Simulation summary

ScFe5Ga7 (Imm2, no. 44), neutral Fe on the Ga site (next to 4 Fe, 9 Ga and 1 Sc), 26-atom cell, chemical potentials of the pure elements; r2SCAN meta-GGA; defect formation energy 0.58 eV